DFT results

[HISS+SOC] Cd5S4Se(100) surface in I-4, 18.6 Å thin film: electron affinity (EA) = 4.74 eV
[PBEsol] Ag7In6 in R-3m, neutral vacancy on the Ag sublattice (6-fold site), 26-atom cell, Ag-rich growth conditions: E_f = 0.65 eV
[r2SCAN] Ag2MnCr2S6(010) surface in C2/m, 15.4 Å thin film: computed band gap Eg = 0.50 eV
[HSE06] AgCu2GaS4(010) surface in Pmn21, 12.7 Å thin film: computed band gap Eg = 0.00 eV